Simulation summary

Mg3CoAu2 intermetallic in P4/mmm by PET-OMat-S (machine-learned potential) (remark: without LO-TO splitting) => highest optical phonon frequency at Γ 309 1/cm